Task: estimate the RPBE result for OH/H(1 ML, fcc)/Co(0001) (coverage 1.19 × 10¹⁴ cm⁻², molecular state) (remark: at best metastable, as a reacted form is lower in r2SCAN+rVV10; a bond of the surface opens).
Answer: shortest bond from adsorbate O to surface Co 2.04 Å